BaSrHfTiO6 [F-43m] was studied in r2SCAN meta-GGA, where its calculated energy gap equals 2.91 eV.
Within DFT (PBEsol), orthorhombic PtSi [Pnma] (+0.5% uniaxial strain along [100]) is found to have a distance from Si to its farthest first-shell neighbor of 2.864 Å and an average lateral strain of -0.155 %.